First-principles data

RPBE//PBE0-D3(BJ) gives the gas-phase reaction Hf(CH3)2Cp2 → Hf(CH2)Cp2 + CH4 (remark: not checked against measurements) a reaction enthalpy at 298 K of 123.9 kJ/mol. DFT (r2SCAN) gives an O atom (bonded to 2 In and 2 Zn; 3.34 Å from the defect) at an O vacancy (charge 0; the missing O was bonded to 3 In and 1 Zn; nearest metals In at 2.0 Å, In at 2.0 Å, In at 2.7 Å, Zn at 2.7 Å and Zn at 2.9 Å) in amorphous InZnO_x (In/Zn = 1/3) (remark: such values missed their lab check; a learned potential made the glass; it may ionize in a larger cell) a quadrupole coupling C_Q of ¹⁷O of 3.29 MHz and a field-gradient asymmetry η of 0.45. r2SCAN+rVV10 predicts that wurtzite Al0.83Sc0.17N with In on 12.5% of the cation sites (stress-free, one quasi-random Al34Sc8In6N48 cell, single domain) (remark: this method missed its lab check) has a piezoelectric constant d33 of 9.9 pm/V, a piezoelectric constant d31 of -4.0 pm/V, a piezoelectric constant d15 of -3.4 pm/V and a piezoelectric constant d33,f of a clamped film (along c) of 6.40 pm/V. DFT (r2SCAN) predicts that the (121) TB in C54 TiSi2 (in the a<b<c setting) (remark: not checked against measurements) has a grain boundary energy of 1.201 J/m² and an excess volume per area of 0.22 Å. DFT (PBEsol) gives Lu2MgGe2 in P4/mbm (r2SCAN-optimized geometry) a ballistic conductance per area (across the (001) plane) of 0.318 ×10¹⁵ S/m², a ballistic conductance per area (across the (100) plane) of 0.214 ×10¹⁵ S/m², a ballistic conductance per area (across the (110) plane) of 0.205 ×10¹⁵ S/m², a ballistic conductance per area (across the (101) plane) of 0.303 ×10¹⁵ S/m² and a ballistic conductance per area (across the (111) plane) of 0.290 ×10¹⁵ S/m². r2SCAN ΔSCF on r2SCAN+rVV10 geometries gives an O atom (in C2H7O2Si; bonded to O and Si) of the adsorbed product of the step O-SiMe2(NMe2)* + H2O2 → O-SiMe2(OOH)* + HNMe2 (earlier: SiMe2(NMe2)2 binds at O-H and loses NMe2 as HNMe2) on (101) face of alpha-cristobalite SiO2 carrying 4.9 hydroxyls per square nanometre as single silanols (coverage 0.61 × 10¹⁴ cm⁻²) (remark: its lab check passed, but had no case like this; the product may have lower forms) an initial-state part of the O 1s shift (relative to the substrate's own line) of 0.85 eV. DFT (r2SCAN) gives a substitutional Al impurity at the In site (AlIn) in cubic In2O3 (substitutional site 8a, coordination number 6 with O ligands, mean bond length at the site 2.18 Å) a distance from the Al atom to its nearest neighbour, O (charge +2) of 1.84 Å, a displacement of the Al atom from the lattice site (charge +2) of 0.22 Å, a distance from the Al atom to its nearest neighbour, O (charge +1) of 1.92 Å, a displacement of the Al atom from the lattice site (charge +1) of 0.09 Å, a distance from the Al atom to its nearest neighbour, O (charge 0) of 1.98 Å and a displacement of the Al atom from the lattice site (charge 0) of 0.00 Å. optB88-vdW//r2SCAN+rVV10 predicts that the reaction Mo(MeCp)(CO)2(NO) → O* + C8H7MoNO2* (Mo(MeCp)(CO)2(NO) = dicarbonyl(methylcyclopentadienyl)(nitrosyl)molybdenum) at a full inhibitor layer of acetylacetone (enol) (bound by Hacac → C5H7O2* + ½ H2; 3.3 per nm²), less one molecule per cell, on clean (110) facet of Mo (slab cell with a surface area of 1.54 nm²) (remark: not checked against measurements; a spectator ligand has slipped on or left its metal; from a constrained structure, not a true saddle) has a transition-state energy (relative to the separated reactants) of -0.83 eV and a shift of the transition-state energy by the inhibitor (inhibited less uninhibited surface, each at its best site) of 5.16 eV. optB88-vdW//rev-vdW-DF2 gives the reaction NO* → N* + O* on W(110) (remark: not checked against measurements) a reaction energy (each species adsorbed separately) of -3.41 eV. DFT (r2SCAN) predicts that an O vacancy with added 2 H near the interface of amorphous HfO2 on amorphous InGa3Zn2O8 (2.0 Å into the amorphous HfO2 from interface 1) (remark: one site in one model; includes a wider rearrangement of the stack; a lower structure may be missing; not checked against measurements) has a binding energy (positive if bound) relative to 2 free H atoms (charge +2 before and after) of 4.18 eV. r2SCAN + a Boltzmann size-effect model predicts that C14 Cu2Cd ((10-10) single crystal, in-plane transport perpendicular to [-12-10], fully diffuse surface scattering (p = 0)) (remark: not checked against measurements; its bulk resistivity comes from a calculation that missed its lab check) has a thin-film resistivity at 295 K (5 nm thick) of 17.5 μΩ cm, a thin-film resistivity at 295 K (10 nm thick) of 13.3 μΩ cm and a thin-film resistivity at 295 K (20 nm thick) of 10.8 μΩ cm. LAK on r2SCAN geometries predicts that an O atom (neighbours Ga at 1.93 Å (which has 4 O), Zn at 1.97 Å (4 O), Zn at 2.01 Å (4 O), In at 2.33 Å (4 O); 3.27 Å from the defect) at an O vacancy holding one H (charge 0; as H on metal; the missing O was bonded to 1 In, 1 Ga and 1 Zn; nearest metals Ga at 1.9 Å, Zn at 2.3 Å, In at 2.3 Å, Zn at 2.7 Å and In at 3.2 Å) in amorphous InGaZnO4 of low density (5.24 g/cm³) (remark: a learned potential made the glass; it may ionize in a larger cell; this form is never the stable one in HSE06) has a net s spin on the atom (in its PAW sphere) of 0.013 electrons and a net p spin on the atom (in its PAW sphere) of 0.067 electrons.